Computed values

Cu₄Zn₃Ga₂ (P4/mmm, No. 123)
functional: r2SCAN
shear modulus: 41 GPa
Young's modulus: 110 GPa

Ir₁₆Si₁₅Sb (Cm, No. 8)
functional: r2SCAN
shear modulus: 90 GPa
Young's modulus: 237 GPa

Zr₂TiO₆ (P4₂/mnm, No. 136)
functional: r2SCAN+rVV10
shear modulus: 104 GPa
Young's modulus: 270 GPa

BaAl₁₁ (I4₁/amd, No. 141)
functional: r2SCAN
shear modulus: 31 GPa
Young's modulus: 80 GPa

Sc₅AsSe₅ (C2/m, No. 12)
functional: r2SCAN
shear modulus: 51 GPa
Young's modulus: 124 GPa

KCuTiTe₃ (P2₁/m, No. 11)
functional: r2SCAN+rVV10
shear modulus: 14 GPa
Young's modulus: 37 GPa

LuFe4Ge2 (Pnnm)
functional: r2SCAN
shear modulus: 66 GPa
Young's modulus: 168 GPa

YHf₃N₄ (Pm3̄m, No. 221)
functional: r2SCAN
shear modulus: 173 GPa
Young's modulus: 422 GPa